Computed values

Task: estimate the DFT-r2SCAN result for an In atom (bonded to 5 O; to 6 O without the defect; 2.31 Å from the defect) at an O vacancy holding one H (charge +1; as H on metal; the missing O was bonded to 2 In and 1 Ga; nearest metals Ga at 1.9 Å, In at 2.3 Å, In at 2.3 Å, Zn at 3.0 Å and In at 3.7 Å) in amorphous oxide with a metal composition of In:Ga:Zn = 1:2:1 (remark: such values missed their lab check, which had only other elements; a learned potential made the glass).
Answer: ¹¹⁵In C_Q 88 MHz and quadrupole asymmetry parameter η 0.32